Simulation summary

When LiBiO3 (lithium bismuthate) in R-3, #148 is calculated with DFT-PBE, the hole effective mass mh* harmonically averaged over directions is 3.522 m_0.
When Pd2CuIn in P-6m2, #187 is calculated with PET-MAD-S 1.6 (machine-learned potential), the lowest Γ-point phonon frequency excluding acoustic modes (imaginary reported as negative) is 133.3 cm-1.
When SnSi7 in P21/m, #11 (-0.8% uniaxial strain parallel to [001]) is calculated with DFT (LDA), the largest Sn–ligand distance in the first coordination shell is 2.675 Å and the average lateral strain is 0.209 %.
We ran DFT-PBE on Cd2Ta2O7 in Fd-3m (+4.5% biaxial strain in the (110) plane) and found that its calculated lowest direct band-gap energy E_dir is 2.257 eV.
When Mn2ZrTiO6 in R3, #146 is calculated with DFT-PBE (remark: doubtful), the hole effective mass mh* harmonically averaged over directions is 3.805 m_0.
When Ru2Cl3Br3 in Amm2 is calculated with rev-vdW-DF2, the average volume per atom is 24 Å3/atom.
We ran PET-MAD-S 1.6 (machine-learned potential) on Tl2TeCl6 in Fm-3m, #225 (-1% uniaxial strain parallel to [001]) and found that its lowest Γ-point phonon frequency excluding acoustic modes (imaginary reported as negative) is -43.25 cm-1.
We ran DFT-r2SCAN on Ag3NbS4 in P-43m, #215 and found that its average volume per atom is 28 Å3/atom.